HSE06 on r²SCAN+rVV10 geometries run on a free-standing (110) film of 6 cation layers cut from tetragonal (P42/nmc) HfO2, indexed on a 3.6 × 3.6 × 5.2 Å cell, with 2 NH3 taken up on each face per 26 Å² cell (remark: this method missed its lab check; it may have no barrier to the lower form; sensitive to the arrangement of H; only metastable; the k-mesh can miss a band edge) finished: mean bulk-based ionization potential (IP) of the top and bottom surfaces = 6.20 eV
DFT (PBEsol) run on (101)-oriented alpha-cristobalite SiO2 with 4.9 Q3 Si-OH surface sites per nm², band of the O-H stretch of OH bonded to Hf (the highest in wavenumber of 3 such; one mode per cell) at the reacting site before the step Hf-O-H* + SiMe3(NMe2) → Hf-O-SiMe3* + HNMe2 (earlier: HfCl4 binds at O-H and loses Cl as HCl, then H2O replaces the grafted group's Cl with OH, releasing HCl (three times)), 1.6 nm² surface cell (remark: such values missed their lab check in r2SCAN+rVV10) finished: harmonic vibrational frequency = 3828 1/cm